{"formula": "monoclinic hafnium oxide", "case": "C–Ta complex (C_O–Ta_Hf), charge -2, spin 1/2, on the O site with 4 Hf at a mean 2.20 Å, about C1 symmetry, nucleus: Hf with 6 O at 2.08 to 2.30 Å and 1 C at 2.15 Å, 3.9 Å from the atom with the most spin", "xc": "r2SCAN on HSE06 geometries", "remark": "hardly checked against measurements for such a metal; the isotropic part lacks core polarization", "isotropic ¹⁷⁷Hf hyperfine coupling a [MHz]": 9.86, "axial ¹⁷⁷Hf hyperfine coupling b (A∥ = a + 2b) [MHz]": 0.90}